Simulation summary

At the r²SCAN, of the electrons alone, at long wavelengths level, UHgO4 in R-3m shows a double refraction of 0.079 and an optical refractive index of 2.743.

At the r²SCAN, of the electrons alone level, calcium chlorite (Ca(ClO2)2) in C2/m shows a double refraction of 0.350 and an optical refractive index of 1.806.

According to r²SCAN, of the electrons alone, at long wavelengths, Ac2O6C4 in C2/m has a double refraction of 0.283 and an optical refractive index of 1.891.

According to r²SCAN, of the electrons alone, at long wavelengths, ScRbTe2 in R-3m has a double refraction of 0.549 and an optical refractive index of 2.640.